First-principles data

## WMoS2Se2 (Cm), uniaxial strain ∥ [010]: +1.6%
GFN1-xTB (tight binding) results
strain energy Es: 2.197 meV per atom
stress along the uniaxial loading direction (positive for tension): 2.389 GPa

## HfSn2SiO8 (Pmmm), (001) in-plane biaxial strain of +2%, no out-of-plane cell relaxation
DFT-PBEsol results
direction-averaged hole mass mh (harmonic mean): 2.013 m_0
strain energy Es: 15.93 meV per atom
average of the two in-plane principal stresses (tension taken as positive): 11.25 GPa

## NaCl-type SnAs, shear strain of +1.2% between the [110] and [001] directions
LDA (VWN) results
remark: doubtful
near-Fermi-level density of states (DOS, window half-width ≈ 0.2 eV): 0.332 states/eV per atom

## SnGeSi2O8 (Immm), shear strain of +1.5% between the [001] and [100] directions
rigid-ion Morse (force field) results
strain energy Es: -3.507 meV per atom
τ: -1.940 GPa

## infinite-layer CaCuO2
DFT-PBEsol results
formation energy per atom: -1.86 eV atom⁻¹

## KCdI3 (Pm-3m), on the lattice of KGeI3
LAK results
computed Eg: 0.48 eV

## Ga4TeSe2S (P3m1)
PBE+D3(BJ) results
remark: doubtful
volumetric mass density: 4.968 g cm⁻³

## AuInSn3 (Cc)
DFT-PBE results
formation energy per atom: -0.09 eV atom⁻¹

## Ti2N2ClBr (Pmm2)
DFT-HSE06 results
computed direct band gap: 1.581 eV

## HfZrCN (R3m)
LAK results
remark: doubtful: it includes the strain energy of another functional's geometry
formation energy per atom: -1.47 eV atom⁻¹

## Cd2LaTaN4 (I-4m2), P = 6 GPa
DFT (LDA) results
near-Fermi-level density of states (DOS, window half-width ≈ 0.2 eV): 0.076 states/eV per atom

## SiO2 (Ima2), +1.5% biaxial strain in the (100) plane
DFT-PBEsol results
lattice constant a: 9.736 angstrom
b: 8.699 angstrom
c-axis lattice parameter: 5.200 angstrom
volumetric mass density: 1.813 g cm⁻³
average nearest-neighbor distance: 1.614 angstrom
minimum first-shell coordination distance d_min of O: 1.608 angstrom
observed: unstrained SiO2 (phase not stated): density 2.6 g/cm³ (not fused silica)